First-principles data

HISS run on 4H-silicon carbide, Si vacancy neighboring B on the C site (VSi–BC), on the hexagonal site of C and the hexagonal site of Si, net spin 0 μB at charge +1 and 1 μB at charge 0 (remark: one charge is never the lowest (negative U); the same atoms are lower as another defect; the spin is unsure; it has rearranged away from the named sites; such values missed their lab check) finished: Franck–Condon shift dFC in charge state +1, from the geometry of charge state 0 = 0.62 eV, Huang-Rhys parameter for charge state +1, from the relaxed geometry of charge state 0 = 14, effective vibrational energy ħΩ of the charge +1 state along the +1/0 configuration coordinate = 39 meV, Franck–Condon shift dFC in charge state 0, from the geometry of charge state +1 = 0.59 eV, Huang-Rhys parameter for charge state 0, from the relaxed geometry of charge state +1 = 13, effective vibrational energy ħΩ of the charge 0 state along the +1/0 configuration coordinate = 41 meV
DD-r2SCAN run on diamond cubic Si [Fd-3m], Pt on Si's site next to interstitial F, net spin 0 μB at charge +1 and 1 μB at charge 0, in a metastable form at charge +1 (remark: such values missed their lab check) finished: Franck–Condon shift dFC in charge state +1, from the geometry of charge state 0 = 0.11 eV, Huang-Rhys parameter for charge state +1, from the relaxed geometry of charge state 0 = 5.7, effective vibrational energy ħΩ of the charge +1 state along the +1/0 configuration coordinate = 20 meV, Franck–Condon shift dFC in charge state 0, from the geometry of charge state +1 = 0.11 eV, Huang-Rhys parameter for charge state 0, from the relaxed geometry of charge state +1 = 5.7, effective vibrational energy ħΩ of the charge 0 state along the +1/0 configuration coordinate = 19 meV